Simulation summary

With G₀W₀@r²SCAN, we obtain for CdZn3Te4 (P-43m) a one-shot GW lifetime of electrons 15 eV above the bottom of the conduction band of 0.56 fs.

With G₀W₀@r²SCAN, we obtain for 2H-cadmium iodide a one-shot GW lifetime of electrons 15 eV above the bottom of the conduction band of 0.74 fs.